crystal	space group	case	theory	remark	result
Ti4InC2P	P-6m2	Mg substituting for Ti (site 2 of 2), 1 in 16	DFT (PBEsol)	-	density of electronic states g(E) within roughly 0.4 eV on either side of the Fermi level 0.508 states/eV per atom
ordered VW0.5Mo0.5Si4	P2/m	Si-site Ga (next to 1 Mo, 5 Si, 2 V and 2 W), 1 in 16	HSE12s+SOC	-	density of electronic states g(E) within roughly 0.4 eV on either side of the Fermi level 0.295 states/eV per atom
L12 TiPt3	Pm-3m	-	r2SCAN+SOC	-	density of electronic states g(E) within roughly 0.4 eV on either side of the Fermi level 0.662 states/eV per atom
Hf3Si2	P4/mbm	-	vdW-DF2	-	density of electronic states g(E) within roughly 0.4 eV on either side of the Fermi level 0.696 states/eV per atom
Cu2In3	P-3m1	-	EV93	-	density of electronic states g(E) within roughly 0.4 eV on either side of the Fermi level 0.348 states/eV per atom
MgZrPd	P31m	neutral vacant Mg site, 27-atom cell	hybrid DFT (HSE06)	-	density of electronic states g(E) within roughly 0.4 eV on either side of the Fermi level 0.593 states/eV per atom
ordered Ba0.5Sr0.5Mg2	F-43m	neutral vacant Sr site, 24-atom cell	r2SCAN+SOC	-	density of electronic states g(E) within roughly 0.4 eV on either side of the Fermi level 0.808 states/eV per atom
Au6CuInSn8	P-3m1	-	HSE12s	doubtful	density of electronic states g(E) within roughly 0.4 eV on either side of the Fermi level 0.306 states/eV per atom
IrNiSe4	C2/m	Se-site S (next to 2 Ir and 1 Ni), 1 in 24	rev-vdW-DF2	-	density of electronic states g(E) within roughly 0.4 eV on either side of the Fermi level 0.471 states/eV per atom
niobium(IV) selenide	P6_3/mmc	Nb-site W (site 1 of 2), 25% W	hybrid DFT (HSE06)	-	density of electronic states g(E) within roughly 0.4 eV on either side of the Fermi level 0.467 states/eV per atom
Ti5C4O	R-3m	-	r2SCAN+rVV10	-	density of electronic states g(E) within roughly 0.4 eV on either side of the Fermi level 0.361 states/eV per atom
Ca4AlSn3	C2/c	Ca-site Na, 1 in 16	DFT (PBEsol)	doubtful	density of electronic states g(E) within roughly 0.4 eV on either side of the Fermi level 0.322 states/eV per atom
Hf2Pt9Ga	P4/mmm	neutral vacant Hf site, 24-atom cell	r2SCAN+SOC	-	density of electronic states g(E) within roughly 0.4 eV on either side of the Fermi level 0.622 states/eV per atom
Ag5Pb2O6	P-31m	neutral B at an interstitial site, 26-atom cell	BEEF-vdW	-	density of electronic states g(E) within roughly 0.4 eV on either side of the Fermi level 0.077 states/eV per atom
WTi3O8	C2	-	hybrid DFT (HSE06)	doubtful: the cells may be in different spin or electronic states, so their differences needn't come from the stated change	density of electronic states g(E) within roughly 0.4 eV on either side of the Fermi level 0.159 states/eV per atom; spin polarization ratio near the Fermi energy 82.47 %; highest spin moment of any atom 0.545 Bohr magnetons
Pd14ZnAs	Amm2	neutral Zn antisite on the Pd site (site 2 of 7), 32-atom cell	r2SCAN+rVV10	-	density of electronic states g(E) within roughly 0.4 eV on either side of the Fermi level 0.955 states/eV per atom